PBEsol predicts that Hf$_{0.5}$Zr$_{0.5}$O$_{2}$ in the tetragonal P42/nmc phase with 9.38% lanthanum and 9.38% phosphorus substitution on the cation sublattice (zero external stress, random alloy modelled by one Hf$_{13}$Zr$_{13}$La$_{3}$P$_{3}$O$_{64}$ SQS) (remark: the same calculation in r2SCAN+rVV10 missed its lab check; the tetragonal cell is distorted, and is tetragonal only on average) has a mean static permittivity (at fixed strain) of 36.4, a lowest principal static permittivity (at fixed strain) of 29.4, a middle principal static permittivity (at fixed strain) of 33.3 and a highest principal static permittivity (at fixed strain) of 46.6.

PBEsol predicts that one adsorbed F atom on an Nb(100) substrate (remark: not checked against measurements) has an adsorption energy from the free atom (negative if bound) of -6.165 eV.